[PET-OMAD-S (machine-learned potential)] Ta2Zr2C3Si (R3m): C44 = 81.31 GPa, Poisson's ratio (Voigt–Reuss–Hill average) = 0.303, polycrystalline longitudinal sound velocity = 5.797 km s⁻¹, aggregate shear-wave velocity VS = 3.084 km s⁻¹, elastic-constant Debye temperature TD = 433.3 K
[Stillinger-Weber (force field)] CdS₆Zn₅ (P3m1, trigonal): C44 = 23.98 GPa
[MACE-MPA-0 (machine-learned potential)] In4P2BiSb (R3m): C44 = 12.83 GPa, Poisson's ratio (Voigt–Reuss–Hill average) = 0.359, polycrystalline longitudinal sound velocity = 3.400 km s⁻¹, aggregate shear-wave velocity VS = 1.596 km s⁻¹, elastic-constant Debye temperature TD = 168.6 K
[EAM (force field)] PtAu (P-6m2): C44 = 33.26 GPa, Poisson's ratio (Voigt–Reuss–Hill average) = 0.388